amorphous SiO2 with 4.1×10¹⁴ OH/cm², reaction O-H* + HfCp2Me2 → O-Hf(C5H5)2Me* + CH4 (HfCp2Me2 = bis(cyclopentadienyl)dimethylhafnium) at a full inhibitor layer of acetic acid (bound by AcOH + OH* → C2H3O2* + H2O; 3.4 per nm²), less one molecule per cell,, at a gas pressure of 10 Pa, in a 1.45 nm² simulation cell by transition-state theory on optB88-vdW//r²SCAN+rVV10 (remark: not checked against measurements; one patch of a glass that a learned potential made; the slab has a lower form; with estimated vibrations) -> log10(net TOF / s⁻¹) at 150 °C, without competing reactions 2.1, log10(net TOF / s⁻¹) at 250 °C, without competing reactions 1.4, log10(net TOF / s⁻¹) at 350 °C, without competing reactions 0.9
bare (0001) face of ruthenium, reaction Ru(tmm)(CO)3 → Ru(tmm)(CO)2* + CO* (Ru(tmm)(CO)3 = tricarbonyl(trimethylenemethane)ruthenium) at a full inhibitor layer of acetic acid (bound by AcOH → C2H3O2* + ½ H2; 7.6 per nm²), at a gas pressure of 10 Pa, in a 1.57 nm² simulation cell by transition-state theory on optB88-vdW//r²SCAN+rVV10 (remark: not checked against measurements; a surface atom is drawn up, over an unknown barrier; from a constrained structure, not a true saddle; its electronic state is in doubt; other bonds change too; the final products' energy is unknown; with estimated vibrations) -> log10(net TOF / s⁻¹) at 150 °C, without competing reactions -65.4, log10(net TOF / s⁻¹) at 250 °C, without competing reactions -53.2, log10(net TOF / s⁻¹) at 350 °C, without competing reactions -44.8
amorphous HfO2 with 6.7×10¹⁴ OH/cm², reaction Ru(tmm)(CO)3 → Ru(tmm)(CO)2* + CO (Ru(tmm)(CO)3 = tricarbonyl(trimethylenemethane)ruthenium) at a full inhibitor layer of acetylacetone (enol) (bound by Hacac + OH* → C5H7O2* + H2O; 3.3 per nm²), less one molecule per cell,, at a gas pressure of 10 Pa, in a 1.19 nm² simulation cell by transition-state theory on ωB97M-V//r²SCAN+rVV10 (remark: not checked against measurements; from a constrained structure, not a true saddle; one patch of a glass that a learned potential made; with estimated vibrations) -> log10(net TOF / s⁻¹) at 150 °C, without competing reactions -22.0, log10(net TOF / s⁻¹) at 250 °C, without competing reactions -17.9, log10(net TOF / s⁻¹) at 350 °C, without competing reactions -15.1
bare (110) face of tungsten, reaction AlMe2(OiPr) → AlMe(OiPr)* + Me* (AlMe2(OiPr) = isopropoxodimethylaluminium) at a full inhibitor layer of bis(dimethylamino)dimethylsilane (bound by SiMe2(NMe2)2 → SiC4H12N* + C2H6N*; 1.3 per nm²), at a gas pressure of 10 Pa, in a 1.48 nm² simulation cell by transition-state theory on optB88-vdW//r²SCAN+rVV10 (remark: not checked against measurements; from a constrained structure, not a true saddle; other bonds change too; the inhibitors move aside, over an unknown barrier; the top may be a constrained point on the way into the layer; with estimated vibrations) -> log10(net TOF / s⁻¹) at 150 °C, without competing reactions -16.4, log10(net TOF / s⁻¹) at 250 °C, without competing reactions -13.8, log10(net TOF / s⁻¹) at 350 °C, without competing reactions -11.9